Simulation summary

Ga₂S₂Se (space group P3̄m1, No. 164) (at p = 4 GPa) was studied in DFT (r2SCAN), where its density of states within about 0.2 eV of the Fermi energy equals 0.302 states/eV per atom.